Simulation summary

r²SCAN+rVV10 predicts that Ta<sub>3</sub>N<sub>5</sub> (110) (Cmcm) with a ZnO (11-20) (P6<sub>3</sub>mc) overlayer has a work of separation of 1.61 J m⁻², a shortest interatomic distance across the interface of 1.97 Å and an interface dipole potential of 0.191 eV.
r²SCAN+rVV10 gives SnS (100) (Pnma) with an As<sub>2</sub>Te<sub>3</sub> (001) (C2/m) overlayer a work of separation of 0.335 J m⁻², a shortest interatomic distance across the interface of 3.27 Å and an interface dipole potential of 0.231 eV.